Simulation summary

A neutral Fe-on-Al antisite (8-fold site) in Fe2AlSi in Pm-3m (32-atom cell, from the pure elements) was studied in DFT-PBEsol, where its energy of formation equals 0.57 eV.

Within DFT-PBEsol, a neutral Sb vacancy (V$_\text{Sb}$) (4-fold site) in Sr$_{2}$Ni$_{4}$SnSb$_{3}$ in #115 (30-atom cell, μ$_{i}$ = μ$_{i}$(pure element)) is found to have an energy of formation of 2.29 eV.

Within r2SCAN+rVV10, neutral O at an interstitial site (O$_\text{i}$) in TaNb$_{2}$WSe$_{8}$ in #25 (24-atom cell, μ$_{i}$ = μ$_{i}$(pure element)) is found to have an energy of formation of -1.51 eV.

Within DFT-PBEsol, a neutral Te vacancy (V$_\text{Te}$) (site 1 of 6) in Cd$_{4}$Hg$_{3}$SeTe$_{6}$ in #1 (28-atom cell, μ$_{i}$ = μ$_{i}$(pure element)) is found to have an energy of formation of 1.79 eV.

A neutral Hf interstitial (Hf$_\text{i}$) in ordered HfS$_{1.25}$Te$_{0.75}$ in #6 (24-atom cell, μ$_{i}$ = μ$_{i}$(pure element)) was studied in DFT (LDA) (remark: doubtful: it includes the strain energy of another functional's geometry), where its energy of formation equals -1.07 eV.

Within DFT (r2SCAN), a neutral Y interstitial (Y$_\text{i}$) in Y$_{8}$Ge$_{3}$PS$_{4}$ in #166 (32-atom cell, μ$_{i}$ = μ$_{i}$(pure element)) is found to have an energy of formation of 4.36 eV.

Within DFT-PBEsol, a neutral Se antisite on the S site (Se$_\text{S}$) (site 1 of 2) in Pb$_{6}$S$_{2}$Se$_{3}$Te in #156 (36-atom cell, μ$_{i}$ = μ$_{i}$(pure element)) is found to have an energy of formation of 0.04 eV.

A neutral Te vacancy (V$_\text{Te}$) in silver indium ditelluride in #115 (32-atom cell, μ$_{i}$ = μ$_{i}$(pure element)) was studied in DFT (r2SCAN), where its energy of formation equals 2.15 eV.

A neutral K interstitial (K$_\text{i}$) in CsKSeF$_{6}$ in #149 (27-atom cell, μ$_{i}$ = μ$_{i}$(pure element)) was studied in DFT-PBEsol, where its energy of formation equals -0.20 eV.

A neutral N vacancy (V$_\text{N}$) (next to 3 Nb and 2 Ta) in ordered Ta$_{0.5}$Nb$_{0.5}$N in #150 (36-atom cell, μ$_{i}$ = μ$_{i}$(pure element)) was studied in hybrid DFT (HSE06) (remark: doubtful: it includes the strain energy of another functional's geometry), where its energy of formation equals 3.49 eV.

Within hybrid DFT (HSE06), a neutral O interstitial (O$_\text{i}$) in CsRbHOCl in #8 (30-atom cell, μ$_{i}$ = μ$_{i}$(pure element)) is found to have an energy of formation of 0.66 eV.

A neutral As interstitial (As$_\text{i}$) in Ti$_{4}$As$_{3}$ in #220 (As-rich limit, 28-atom supercell) was studied in DFT (r2SCAN), where its energy of formation equals 4.66 eV.